## rock-salt CaTe in Fm-3m
r2SCAN meta-GGA results
energy of formation: -1.93 eV/atom
measured: formation enthalpy = -272.1 kJ/mol, or -1.41 eV/atom

## Rb5TaCu2P4 in P-1
r2SCAN meta-GGA results
energy of formation: -0.50 eV/atom